First-principles data

SiH₂I₂ adsorbed on bare TiSi₂(001), Strukturbericht type C54, coverage 0.64 per nm², intact by optB88-vdW (remark: the thin slab distorts; the surface is metastable, as it has a lower form; at best metastable, as a reacted form is lower in r2SCAN+rVV10) => shortest bond from adsorbate I to surface Ti 2.89 angstrom
HI adsorbed on the clean TiN(100) surface, coverage 0.86 per nm², intact by r2SCAN+rVV10 (remark: the program warned about an electronic state; at best metastable, as a reacted form is lower in r2SCAN+rVV10) => shortest bond from adsorbate I to surface Ti 3.25 angstrom, largest adsorption-induced change in I-H bond length 0.025 angstrom